Simulation summary

Formula; System; Functional; C_Q(⁷³Ge) [MHz]; net unpaired spin inside the atomic Voronoi polyhedron [electrons]
quartz-type GeO₂; nearest-neighbor Al_Ge–Al_Ge pair, charge -1, spin 1/2, about C1 symmetry, nucleus: Ge with 4 O at 1.70 to 1.75 Å, 4.35 Å from the atom with the most spin; DD-PBE0 on HSE06 geometries; 29.0; 0.000